First-principles data

Hf2Ni4AlSi3 (P-4m2); r2SCAN; reflectivity at 450 nm 43 %; reflectivity at 550 nm 45 %; reflectivity at 633 nm 43 %; reflectivity at 650 nm 44 %
Sc5Mg2RuIr2 (P4/mbm); r2SCAN; reflectivity at 450 nm 48 %; reflectivity at 550 nm 52 %; reflectivity at 633 nm 58 %; reflectivity at 650 nm 59 %
YCu₃Ni₄O₁₂ (Im3̄, no. 204); r2SCAN+U; reflectivity at 450 nm 29 %; reflectivity at 550 nm 28 %; reflectivity at 633 nm 31 %; reflectivity at 650 nm 31 %
TaNb₂Pd (P4mm, no. 99); r2SCAN; reflectivity at 450 nm 60 %; reflectivity at 550 nm 64 %; reflectivity at 633 nm 66 %; reflectivity at 650 nm 66 %
BaMg₅Sn₂ (Immm, no. 71); r2SCAN; reflectivity at 450 nm 63 %; reflectivity at 550 nm 58 %; reflectivity at 633 nm 57 %; reflectivity at 650 nm 57 %
ScZnGa (P6̄m2, no. 187); r2SCAN; reflectivity at 450 nm 42 %; reflectivity at 550 nm 46 %; reflectivity at 633 nm 49 %; reflectivity at 650 nm 50 %
La₃Pt₄ (R3̄, no. 148); r2SCAN; reflectivity at 450 nm 46 %; reflectivity at 550 nm 50 %; reflectivity at 633 nm 53 %; reflectivity at 650 nm 53 %
TbRuGa₃ (Pm3̄m, no. 221); r2SCAN; reflectivity at 450 nm 50 %; reflectivity at 550 nm 54 %; reflectivity at 633 nm 53 %; reflectivity at 650 nm 55 %
ScPt8 (I4/mmm); r2SCAN; reflectivity at 450 nm 57 %; reflectivity at 550 nm 62 %; reflectivity at 633 nm 67 %; reflectivity at 650 nm 67 %
Fe2CoAl (Pmmm); r2SCAN; reflectivity at 450 nm 51 %; reflectivity at 550 nm 50 %; reflectivity at 633 nm 55 %; reflectivity at 650 nm 56 %
LaCu₉Si₄ (I4/mcm, no. 140); r2SCAN; reflectivity at 450 nm 55 %; reflectivity at 550 nm 58 %; reflectivity at 633 nm 59 %; reflectivity at 650 nm 59 %
Ca3MgPd4 (P4/mmm); r2SCAN; reflectivity at 450 nm 50 %; reflectivity at 550 nm 63 %; reflectivity at 633 nm 73 %; reflectivity at 650 nm 73 %
Mg₄Rh₂SnSi (P6̄m2, no. 187); r2SCAN; reflectivity at 450 nm 46 %; reflectivity at 550 nm 55 %; reflectivity at 633 nm 55 %; reflectivity at 650 nm 55 %
Ti₄ZnSnN₂ (P6̄m2, no. 187); r2SCAN; reflectivity at 450 nm 49 %; reflectivity at 550 nm 53 %; reflectivity at 633 nm 54 %; reflectivity at 650 nm 54 %
PtAgB (R3̄m, no. 166); r2SCAN; reflectivity at 450 nm 60 %; reflectivity at 550 nm 56 %; reflectivity at 633 nm 54 %; reflectivity at 650 nm 53 %
RhSe (R3m, no. 160); r2SCAN; reflectivity at 450 nm 54 %; reflectivity at 550 nm 50 %; reflectivity at 633 nm 48 %; reflectivity at 650 nm 48 %